Compound, Symmetry, System, Functional, Remark, Result
Co4N, Pm-3m, "+3% biaxial strain in the (111) plane, other dimensions held", r2SCAN, -, lowest optical phonon at the zone centre (negative if imaginary) 101.7 cm⁻¹
RuSc6P2, No. 189, -, LDA, -, density of states within about 0.2 eV of the Fermi level 1.128 states/eV per atom
TiW3C4, No. 25, -, r2SCAN, -, resistivity at 300 K 71.8 μΩ cm
ZnYMgGe2, No. 156, -, WC, -, density of states within about 0.2 eV of the Fermi level 0.412 states/eV per atom
CuNi2PdSc4, No. 166, -0.5% equibiaxial strain in (10-10), r2SCAN, -, lattice constant c 22.12 Å; density 5.907 g/cm³; mean distance to the nearest neighbour 2.749 Å; shortest distance from Cu to its first shell of neighbours 2.735 Å; longest distance from Cu to its first shell of neighbours 2.776 Å; strain normal to the (10-10) plane 0.464 %
MoMn5, No. 12, -, PBEsol, -, longitudinal speed of sound in a polycrystal 6.376 km/s; transverse speed of sound in a polycrystal 3.056 km/s; elastic Debye temperature 453.9 K
chalcopyrite AgFeSe2, I-42d, -, mTASK, -, largest spin moment on one atom 3.821 μB
SnZnRb2Te4, No. 121, using the Rb2ZnGeTe4 cell parameters, PET-OMAD-S (machine-learned potential), without LO-TO splitting, highest zone-center phonon 198 cm-1
Mo2WTaN4, No. 164, pressure: 6 GPa, r2SCAN-L, -, density of states within about 0.2 eV of the Fermi level 0.337 states/eV per atom
CsNa2SbO4, I-42m, -, PBEsol, doubtful, hole mass (harmonic mean over directions) 1.723 m_e
Ba4PTe2I, No. 139, -, PET-OMAD-S (machine-learned potential), -, formation energy -1.57 eV/atom
B4N3As, No. 156, -1.2% equibiaxial strain in (0001), PBEsol, -, density of states within about 0.2 eV of the Fermi level 0.188 states/eV per atom; energy relative to the unstrained cell 3.748 meV/atom
In4TaHf, No. 123, -2% equibiaxial strain in (001), r2SCAN-L, -, volume 21.9 Å³/atom
In2Pd, No. 140, -, WC, without LO-TO splitting, highest zone-center phonon 204 cm-1
Al4GeHfO10, No. 38, pressure: 10 GPa, PBEsol, -, volume 10.0 Å³/atom
Sn2ZnLaSi, No. 107, using the LaZnAl2Si cell parameters, r2SCAN+SOC, -, calculated band gap 0.00 eV